r²SCAN predicts that the (001) surface of Ag2B2Se3S (C2) (ending in half a plane of S over B) has a surface energy γ of 0.43 J m⁻².

r²SCAN predicts that the (010) surface of Tb2Ni2In (Cmmm) (ending in half a plane of In over Tb) has a surface energy γ of 1.34 J m⁻².

r²SCAN predicts that the (001) surface of Mn2Ir (Cmcm) (ending in Mn2Ir over Mn2Ir) has a surface energy γ of 2.21 J m⁻².

r²SCAN gives the (112) surface of La3Ni2As2N3 (I4/mmm) (ending in As over LaN) a surface energy γ of 0.90 J m⁻².

r²SCAN gives a cubic ytterbium pyrogermanate(110) slab (terminated by a half layer of YbGe, with 2 O beneath) a surface energy γ of 2.37 J m⁻².

r²SCAN predicts that a Bi₂MgS₄(312̄) slab (C2/m, no. 12) (S-terminated, with Bi beneath) has a surface energy γ of 0.35 J m⁻².

r2SCAN+rVV10 gives a Nb₂SiSe₄(001) slab (P2₁/c, no. 14) (terminated by 2 Se, with Nb₂Si beneath) a surface energy γ of 0.17 J m⁻².

r2SCAN+U gives a Cu₂GaCrO₄(011̄1) slab (P3̄m1, no. 164) (terminated by a half layer of O, with a half layer of CuO, a half layer of Ga, a half layer of CuO, a half layer of O and Cr beneath) a surface energy γ of 1.42 J m⁻².

r²SCAN predicts that the (101) surface of GdCu2Si2 (I4/mmm) (ending in half a plane of Gd over Cu) has a surface energy γ of 1.68 J m⁻².

r²SCAN predicts that a W₃Si₄(110) slab (I4/mmm, no. 139) (W₃Si₄-terminated, with W₃Si₄ beneath) has a surface energy γ of 2.39 J m⁻².

r²SCAN gives the (0001) surface of Ca3N2 (R-3c) (ending in N over 3 Ca) a surface energy γ of 0.86 J m⁻².

r2SCAN+rVV10 predicts that a Sn₄Te₅(101̄0) slab (P3̄m1, no. 164) (terminated by Te (out of SnTe₂), with SnTe (out of SnTe₂) and Sn₂Te beneath) has a surface energy γ of 0.48 J m⁻².

r2SCAN+rVV10 gives a C₃₀H₂₆Cu₃N₄O₁₀(111̄) slab (P1̄, no. 2) (terminated by H (out of C₂H₂), with COH₃ (out of C₂O₃H₄), H, CO₂H (out of C₂O₃H₄), 2 C, O, CuH, H, C₂H (out of C₂H₂) and C₃NH beneath) a surface energy γ of 0.19 J m⁻².

r2SCAN+rVV10 gives a Rb₅GeP₃(100) slab (Pnma, no. 62) (Rb-terminated, with Rb and P beneath) a surface energy γ of 0.31 J m⁻².

r2SCAN+rVV10 gives the (10-11) surface of Ba3Al3P5 (R-3c) (ending in Al over Al and P) a surface energy γ of 1.07 J m⁻².

r2SCAN+rVV10 predicts that the (100) surface of In4(P2S6)3 (P21/c) (ending in 9 S over 3 P) has a surface energy γ of 0.13 J m⁻².

r2SCAN+rVV10 gives the (001) surface of Ag2Ti2P2S11 (Pnma) (ending in 3 S over 2 Ti) a surface energy γ of 0.19 J m⁻².

r²SCAN gives a Cr₃GeC(010) slab (Cmcm, no. 63) (Ge-terminated, with 2 Cr beneath) a surface energy γ of 1.94 J m⁻².

r²SCAN gives a CaAgPO₄(112) slab (Cmcm, no. 63) (O-terminated, with O beneath) a surface energy γ of 0.72 J m⁻².

r²SCAN gives the (0001) surface of Ti6O2N (P-31m) (ending in half a plane of O over 3 Ti) a surface energy γ of 2.06 J m⁻².

r²SCAN gives a RbEr₂Cu₃S₅(130) slab (Cmcm, no. 63) (Cu-terminated, with Rb beneath) a surface energy γ of 0.45 J m⁻².

r²SCAN predicts that a half-Heusler MnIrSb(100) slab (terminated by a half layer of Ir, with MnSb beneath) has a surface energy γ of 1.57 J m⁻².

r²SCAN gives a strontium nitrate(100) slab (Pa3̄, no. 205) (terminated by 2 O, with N, O, Sr, O, N and O beneath) a surface energy γ of 0.28 J m⁻².

r²SCAN predicts that a Ti₃ZnC(111) slab (Pm3̄m, no. 221) (terminated by a half layer of C, with Ti₃Zn beneath) has a surface energy γ of 2.72 J m⁻².

r²SCAN predicts that the (010) surface of Ag2HgSiS4 (Pmn21) (ending in Ag2S2 over SiS) has a surface energy γ of 0.21 J m⁻².

r2SCAN+U gives the (100) surface of SnVO(PO₄) (P1̄, no. 2) (O-terminated, with Sn beneath) a surface energy γ of 0.46 J m⁻².

r2SCAN+rVV10 gives a Mg₂Cd₂Te₃Se(101) slab (C2, no. 5) (Mg₂Cd₂Te₃Se-terminated, with Mg₂Cd₂Te₃Se beneath) a surface energy γ of 0.44 J m⁻².

r²SCAN predicts that a Sc₂WMn₃(001) slab (C2/m, no. 12) (terminated by a half layer of Mn, with Sc beneath) has a surface energy γ of 1.93 J m⁻².

r²SCAN gives a Ca₂AlSbO₆(010) slab (P2₁/c, no. 14) (terminated by 2 O, with Ca beneath) a surface energy γ of 1.67 J m⁻².

r2SCAN+rVV10 gives a Te₂SeO₇(110) slab (Pmn2₁, no. 31) (O-terminated, with O and O beneath) a surface energy γ of 0.46 J m⁻².

r²SCAN predicts that a hP6-tungsten diboride(101̄1) slab (B-terminated, with B and W beneath) has a surface energy γ of 3.50 J m⁻².

r²SCAN predicts that the (102) surface of ZnTaO3 (P-1) (ending in O over O and Zn) has a surface energy γ of 0.63 J m⁻².